At the rev-vdW-DF2 level, the band of the O-H stretch of hydrogen-bonded OH bonded to Mo (one mode per cell) at the reacting site after the step O-MoCl3(OH)* + H2O → O-MoCl2(OH)2* + HCl (earlier: MoCl5 binds at O-H and loses Cl as HCl, then H2O replaces the grafted group's Cl with OH, releasing HCl) on SiO2(101) (α-cristobalite, 4.9 single silanols/nm²) (1.6 nm² cell) (remark: such values missed their lab check in r2SCAN+rVV10; the product may have lower forms) shows a harmonic vibrational wavenumber ν̃ of 3010 cm⁻¹.